Crystal	Space group	Functional	Result
SrAuZn2Sn	Imm2, no. 44	PET-MAD-S 1.6 (machine-learned potential)	V/N 22 Å³ per atom
ordered Mg0.5Hg0.5S	Pmc2_1, no. 26	PET-OMAD-S (machine-learned potential)	ΔH_f -0.8 eV atom⁻¹